AlBAs2 (P-3m1) by PBE+D3(BJ) -> V/N 17.5 Å³/atom
Hg₂Cd₂Se₃Te (Pm, no. 6) by GGA-PBEsol -> smallest first-neighbour distance of selenium 2.635 Å, longest Se bond length in the first coordination shell 2.664 Å
AlIn₃O₆ (R3, no. 146) by WC -> me* 0.19 mₑ
cubic titanium carbide, at p = 5 GPa by AM05 (remark: without LO-TO splitting) -> maximum zone-center phonon frequency (no LO-TO splitting) 562 cm⁻¹
In₂PAs (P3m1, no. 156), P3m1 site ordering, fraction of unlike pairs = 17% by PBEsol+D3 -> computed E_gap 0.00 eV
CoPtSi2 (Pmn21) by SevenNet-l3i5 (machine-learned potential) -> formation enthalpy -0.60 eV per atom
titanium orthosilicate (P2/c, no. 13) by SevenNet-l3i5 (machine-learned potential) -> V/N 10.1 Å³/atom
SrMn2O3 (Cmmm) by GGA-PBE -> computed E_gap 0.00 eV
PbSnSeTe (R3m), at 2 GPa by GGA-PBEsol -> lowest zone-centre optic mode frequency (negative when imaginary) 59.34 cm⁻¹
Ga2AlSbAs2 (Cm) by SCAN -> directional harmonic mean hole mass ⟨1/mh*⟩⁻¹ 0.119 mₑ
Co₉NbTa₂ (P4/mmm, no. 123), at p = 15 GPa by MACE-MPA-0 (machine-learned potential) -> V/N 11.5 Å³/atom
Ti₃La₄O₁₂ (R3̄, no. 148), biaxially strained by -2.25% in the (0001) plane by GGA-PBEsol -> strain energy per atom 13.81 meV/atom, average in-plane stress (tensile positive) -8.081 GPa
Zn₂Mg₂SSe₃ (P3m1, no. 156), biaxially strained by +0.5% in the (0001) plane by GGA-PBEsol -> strain perpendicular to the (0001) plane -0.389 %
H-LaBO3 (P21/m), -1% uniaxial strain along [001] by HSE -> computed lowest direct band-gap energy E_dir 6.541 eV
WHf₃O₈ (Pmmm, no. 47), biaxially strained by +3% in the (001) plane by GGA-PBEsol -> strain energy per atom 23.35 meV/atom, average in-plane stress (tensile positive) 11.38 GPa
Mo2GaC MAX phase (P63/mmc), +2.4% biaxial strain in the (0001) plane by PET-OMAD-S (machine-learned potential) -> strain energy per atom 9.431 meV/atom, average in-plane stress (tensile positive) 4.953 GPa